| crystal | symmetry | system | functional | density of states within about 0.4 eV of the Fermi level [states/eV per atom] |
|---|---|---|---|---|
| AsGa$_2$In$_4$N$_5$ | P1 | Ga-site Pb (4-fold site), 1-in-4 replacement | LDA | 0.077 |